First-principles data

(0001)-oriented wurtzite AlN between short-circuited oxygen-terminated IrO$_2$(101) electrodes, 8 cation planes thick, rutile IrO2 strained to fit the film, single domain, planes counted from the interface that the polarization points away from; r2SCAN+rVV10 (remark: not checked against measurements; an electrode reconstructed; an interface reacted); mean Bader charge per cation in cation plane 7: 2.40 e; mean Bader charge per cation in cation plane 8: 2.38 e
ferroelectric orthorhombic (Pca2_1) Hf$_{0.5}$Zr$_{0.5}$O$_2$ (001) film sandwiched between short-circuited LaO-terminated LaNiO$_3$(001) electrodes, 8 cation planes thick, ordered alloy, cubic perovskite LaNiO3 strained to fit the film, abrupt single-domain model, polarization counted from cubic fluorite, planes counted from the interface that the polarization points away from; r2SCAN+rVV10 (remark: not checked against measurements; the electrode is strained by up to 6.2%; an electrode reconstructed); mean Bader charge per cation in cation plane 7: 2.67 e; mean Bader charge per cation in cation plane 8: 2.65 e
(0001)-oriented wurtzite Al$_{0.67}$Sc$_{0.33}$N between short-circuited hafnium-terminated HfN(111) electrodes, 8-cation-layer monodomain film, minority cations ordered in zigzag chains, sharp interfaces, NaCl-type HfN electrodes strained to the film lattice, layer index increasing in the direction of the polarization; r2SCAN+rVV10 (remark: not checked against measurements); mean Bader charge per cation in cation plane 7: 2.22 e; mean Bader charge per cation in cation plane 8: 1.49 e
zero-bias junction of FE Hf$_{0.5}$Zr$_{0.5}$O$_2$(001) (Pca2_1) with Ti-terminated TiN(111) on both sides, 8 cation planes thick, ordered alloy, rock-salt TiN strained to fit the film, abrupt single-domain model, polarization counted from cubic fluorite, with 1/2 N added for each outermost cation at its top interface, polarized toward the top interface, planes counted from the interface that the polarization points away from; r2SCAN+rVV10 (remark: not checked against measurements); mean Bader charge per cation in cation plane 7: 2.61 e; mean Bader charge per cation in cation plane 8: 2.27 e